Simulation summary

With transition-state theory on rev-vdW-DF2//r²SCAN+rVV10, we obtain for (cyclopentadienyl)tris(dimethylamido)hafnium adsorbed on a-HfO2 with 6.7 F/nm² (surface cell area 1.19 nm², p = 10 Pa) (remark: not checked against measurements; one patch of a glass that a learned potential made; the slab has a lower form) a log10 θ_mol,eq (fractional, non-reactive) at 250 °C of -3.9.